{"compound": "Cu4Te4Ti", "space_group": "I-42m, No. 121", "method": "PET-OMat-S (machine-learned potential)", "E_form [eV/atom]": -0.29}
{"compound": "Ba3P2Sb2SrZn2", "space_group": "Pm, No. 6", "method": "hybrid DFT (HSE06)", "E_form [eV/atom]": -1.03}
{"compound": "AgAsGa2Se2", "space_group": "I-4m2, No. 119", "method": "vdW-DF-C09", "E_form [eV/atom]": -0.33}
{"compound": "Au2InPt", "space_group": "P4/mmm, No. 123", "method": "DFT (PBEsol)", "E_form [eV/atom]": -0.20}
{"compound": "AsBi3Ga3In", "space_group": "R3m, No. 160", "method": "hybrid DFT (HSE06)", "E_form [eV/atom]": -0.08}
{"compound": "HLuTe", "space_group": "P-6m2, No. 187", "method": "PET-OMat-S (machine-learned potential)", "E_form [eV/atom]": -1.06}
{"compound": "Bi2S2Se", "space_group": "Pnnm", "method": "mBEEF", "remark": "doubtful: it includes the strain energy of another functional's geometry", "E_form [eV/atom]": -0.28}
{"compound": "MoNbPt6", "space_group": "P-6m2, No. 187", "method": "DFT (r2SCAN)", "E_form [eV/atom]": -0.48}
{"compound": "F6MgTi", "space_group": "Fm-3m, No. 225", "method": "DFT (PBEsol)", "E_form [eV/atom]": -3.51}
{"compound": "Ga3Sb3Se2Te4", "space_group": "P-1, No. 2", "method": "DFT (r2SCAN)", "E_form [eV/atom]": -0.15}
{"compound": "Ru4Ti3W", "space_group": "Pmmm, No. 47", "method": "r2SCAN+SOC", "E_form [eV/atom]": -0.55}
{"compound": "NbRu", "space_group": "Pmmn, No. 59", "method": "BLYP", "remark": "doubtful: it includes the strain energy of another functional's geometry", "E_form [eV/atom]": 0.07}
{"compound": "AgLi2S4Sb", "space_group": "I-42m, No. 121", "method": "MACE-MPA-0 (machine-learned potential)", "E_form [eV/atom]": -0.62}
{"compound": "Cu3Au-type Pt3Ti", "method": "BEEF-vdW", "E_form [eV/atom]": -0.81}
{"compound": "BaSr2Zn", "space_group": "I4/mmm, No. 139", "method": "hybrid DFT (HSE06)", "E_form [eV/atom]": -0.08}
{"compound": "CaO8Re2", "space_group": "P-3m1, No. 164", "method": "r2SCAN+D3(BJ)", "E_form [eV/atom]": -2.17}
{"compound": "MoP3V2", "space_group": "R32, No. 155", "method": "LAK", "remark": "doubtful: it includes the strain energy of another functional's geometry", "E_form [eV/atom]": -0.72}
{"compound": "InO4Ta", "space_group": "Cmmm, No. 65", "method": "DFT (r2SCAN)", "E_form [eV/atom]": -2.58}
{"compound": "As4Ba3Pd", "space_group": "Immm, No. 71", "method": "BEEF-vdW", "E_form [eV/atom]": -0.91}
{"compound": "Cu2Nb", "space_group": "I4/mmm, No. 139", "method": "DFT (PBEsol)", "E_form [eV/atom]": 0.06}
{"compound": "Rb2SrOsO6", "space_group": "Fm-3m", "method": "DFT (r2SCAN)", "E_form [eV/atom]": -1.85}
{"compound": "NbMo3", "space_group": "Fm-3m", "method": "hybrid DFT (HSE06)", "E_form [eV/atom]": -0.09}
{"compound": "TiN", "space_group": "P63/mmc", "method": "TPSS", "E_form [eV/atom]": -1.65, "measured": "TiN (Fm-3m): formation enthalpy = -80 kcal/mol, or -1.73 eV/atom (298 K)"}
{"compound": "Al2AuCuSe4", "space_group": "I-4, No. 82", "method": "SCAN+rVV10", "E_form [eV/atom]": -0.62}
{"compound": "AsNaZn", "space_group": "P4/nmm, No. 129", "method": "hybrid DFT (HSE06)", "E_form [eV/atom]": -0.52}
{"compound": "CsN4RbV2", "space_group": "F-43m, No. 216", "method": "PBEsol+SOC", "E_form [eV/atom]": -0.84}
{"compound": "AgCuSc", "space_group": "I4mm, No. 107", "method": "DFT (r2SCAN)", "E_form [eV/atom]": -0.25}
{"compound": "PbSi3", "space_group": "C2/m, No. 12", "method": "DFT (LDA)", "remark": "doubtful: it includes the strain energy of another functional's geometry", "E_form [eV/atom]": 0.28}
{"compound": "Cu2InZr", "space_group": "Fm-3m, No. 225", "method": "DFT (r2SCAN)", "E_form [eV/atom]": -0.28}
{"compound": "Ti2Mo2Rh", "space_group": "I4/mmm", "method": "DFT (LDA)", "remark": "doubtful: it includes the strain energy of another functional's geometry", "E_form [eV/atom]": -0.47}
{"compound": "BaPtSi3", "space_group": "I4mm, No. 107", "method": "r2SCAN+D3(BJ)", "E_form [eV/atom]": -0.67}
{"compound": "Ga5PdSc", "space_group": "P4/mmm, No. 123", "method": "DFT (LDA)", "E_form [eV/atom]": -0.53}